{"compound": "rutile SnO2", "space_group": "P42/mnm", "system": "Al on Sn's site next to a vacancy of O, charge +2, spin 1/2, about Cs symmetry, nucleus: Sn with 6 O at 2.04 to 2.10 Å, 4.91 Å from the atom with the most spin, mean of 2 alike", "method": "PBEsol on HSE06 geometries", "remark": "the isotropic part lacks core polarization", "isotropic ¹¹⁹Sn hyperfine coupling a [MHz]": 18.4, "axial ¹¹⁹Sn hyperfine coupling b (A∥ = a + 2b) [MHz]": -0.12}